DFT results

* Si vacancy with added 4 H near the interface of SiO2 on Si(001) (model 3), Si side of interface 1, d = 3.4 Å: r²SCAN (remark: one site in one model; this method missed its lab check) Si-H bond length (charge state 0) 1.482 Å, harmonic Si-H stretch wavenumber (charge state 0) 2217 cm-1, anharmonic Si-H stretch wavenumber (charge state 0) 2145 cm-1, harmonic Si-D stretch wavenumber (charge state 0) 1595 cm-1, anharmonic Si-D stretch wavenumber (charge state 0) 1558 cm-1
* a Si dangling bond (backed by two Ge and one Si) with added H near the interface of HfO2/SiO2 on Si0.75Ge0.25(001) strained to Si, 0.6 Å into the Si0.75Ge0.25 from interface 4, the lower (001) face of Si0.75Ge0.25 against SiO2: r²SCAN (remark: one site in one model; this method missed its lab check) Si-H bond length (charge state 0) 1.475 Å, harmonic Si-H stretch wavenumber (charge state 0) 2283 cm-1, anharmonic Si-H stretch wavenumber (charge state 0) 2224 cm-1, harmonic Si-D stretch wavenumber (charge state 0) 1643 cm-1, anharmonic Si-D stretch wavenumber (charge state 0) 1612 cm-1
* a Si dangling bond (backed by three C) with added H near the interface of SiO2 on the polar faces of 4H-SiC, 0.8 Å into the 4H-SiC from interface 1, the Si face, (0001), of 4H-SiC against SiO2: r²SCAN (remark: one site in one model; this method missed its lab check) Si-H bond length (charge state 0) 1.458 Å, harmonic Si-H stretch wavenumber (charge state 0) 2382 cm-1, anharmonic Si-H stretch wavenumber (charge state 0) 2323 cm-1, harmonic Si-D stretch wavenumber (charge state 0) 1714 cm-1, anharmonic Si-D stretch wavenumber (charge state 0) 1683 cm-1
* Si dangling bond (backed by two Si and one O) with added H near the interface of HfO2/SiO2 on Si(001), depth 0.5 Å in the Si, lower (001) face against SiO2, interface 4: r²SCAN (remark: one site in one model; this method missed its lab check) Si-H bond length (charge state 0) 1.488 Å, harmonic Si-H stretch wavenumber (charge state 0) 2178 cm-1, anharmonic Si-H stretch wavenumber (charge state 0) 2108 cm-1, harmonic Si-D stretch wavenumber (charge state 0) 1567 cm-1, anharmonic Si-D stretch wavenumber (charge state 0) 1531 cm-1
* regular Si-Si bond with added 2 H near the interface of Si4O5N2 on Si(001), Si side of interface 1, d = 1.0 Å: r²SCAN (remark: one site in one model; this method missed its lab check) Si-H bond length (charge state 0) 1.495 Å, harmonic Si-H stretch wavenumber (charge state 0) 2166 cm-1, anharmonic Si-H stretch wavenumber (charge state 0) 2099 cm-1, harmonic Si-D stretch wavenumber (charge state 0) 1558 cm-1, anharmonic Si-D stretch wavenumber (charge state 0) 1524 cm-1
* gaseous (CH2SiH3)2, name: 1,4-disilabutane: ωB97X-D3(BJ) Si-H bond length 1.489 Å, C-Si bond length 1.875 Å, C-H bond length 1.104 Å, C-C distance 1.541 Å
* gaseous SiH2=NH⁺, doublet, cation of: silanimine: ωB97X-D3(BJ) Si-H bond length 1.466 Å, Si-N distance 1.615 Å, N-H bond length 1.012 Å